Crystal; Symmetry; Case; expt.; Method; Result
trimanganese silicide (Mn3Si); #221; at the lattice parameters of Mn3Ge; unstrained Mn3Si (D0_3, Fm-3m): ordered moment 0.19 μB (for Mn, 4.2 K, B/D sites); PBEsol; "N(E) within ~0.2 eV of E_F 1.089 states/eV per atom; average Fermi velocity 1.839 10⁵ m/s; degree of spin polarisation around E_F 62.52 %; largest single-site spin moment (m_max) 1.675 Bohr magnetons"
Ge2SiSn; #156; at 6 GPa; -; WC; N(E) within ~0.2 eV of E_F 0.117 states/eV per atom
As2Ga3N; #156; -; -; rSCAN; N(E) within ~0.2 eV of E_F 0.082 states/eV per atom
RuPt3Ni2; P3m1; -; -; r²SCAN; "N(E) within ~0.2 eV of E_F 1.029 states/eV per atom; degree of spin polarisation around E_F -29.61 %; largest single-site spin moment (m_max) 1.059 Bohr magnetons"
AgAl2Co4Cu; #65; -; -; HSE06; "N(E) within ~0.2 eV of E_F 0.195 states/eV per atom; degree of spin polarisation around E_F 37.21 %; largest single-site spin moment (m_max) 1.973 Bohr magnetons"
B2GaSb3; #156; -; -; r2SCAN+D4; N(E) within ~0.2 eV of E_F 0.062 states/eV per atom
Hf3Si2; #127; (001) biaxial strain, ε = -1%; -; r²SCAN; "N(E) within ~0.2 eV of E_F 0.610 states/eV per atom; total energy per atom referenced to zero strain 3.509 meV atom⁻¹; ⟨σ_∥⟩ (tension positive) -3.210 GPa"
Mo2NiRh; #47; -; -; PBEsol; "N(E) within ~0.2 eV of E_F 0.807 states/eV per atom; average Fermi velocity 3.483 10⁵ m/s; G_Hill 128.5 GPa; VRH Young's modulus 334.1 GPa; unscreened plasma energy averaged over polarisation directions 5.607 eV; mean ρ_0 × λ over crystal directions 8.215 10⁻¹⁶ Ω m²"